Computed values

Calculations on Cs2Ag2HfTe4 [P42/mcm] (no spin) with GGA-PBE yield a mass per unit volume of 5.63 g/cm³ and a crystal binding energy relative to isolated atoms of 3.29 eV/atom.
With r²SCAN, we obtain for OsFe3Sb8 [P2/m, No. 10] (remark: the magnetic order is undecided) a max. atomic moment of 1.72 μ_B, a magnetization of 0.00 T, an absolute value of the spin polarization at EF of 0.0 % and a magnetic energy difference ΔE = E_other − EFM (lowest-energy other order) of -6 meV per magnetic atom.
When CeB4 (P4/mbm) is measured, the density is 5.74 g/cm³ (theoretical density). Calculations on CeB4 [P4/mbm, No. 127] with r²SCAN yield a mass per unit volume of 5.80 g/cm³, an energy above the convex hull of competing phases of -92 meV/atom, a crystal binding energy relative to isolated atoms of 6.41 eV/atom and a density of states at the Fermi energy of 0.56 per eV per atom.
With r²SCAN, we obtain for FeMnSm2O6 [P2_1/c, No. 14] an average volume per atom of 11.7 Å³/atom.
Calculations on TaAcRa2O6 [C2/m, No. 12] with r2SCANh yield a formation energy per atom of -3.28 eV/atom.
With r2SCAN+rVV10, we obtain for MnTaAs2F [Ima2, No. 46] a max. atomic moment of 3.92 μ_B, a magnetization of 0.00 T, an absolute value of the spin polarization at EF of 0.0 % and a magnetic energy difference ΔE = E_other − EFM (lowest-energy other order) of -55 meV per magnetic atom.
Calculations on Rh2LiGe [Fm-3m, No. 225] with r²SCAN yield a calculated energy gap of 0.00 eV.
With r2SCAN+U, we obtain for BaCeMo2O6 [P21] a max. atomic moment of 1.60 μ_B, a magnetization of 0.17 T and a magnetic energy difference ΔE = E_other − EFM (lowest-energy other order) of -52 meV per magnetic atom.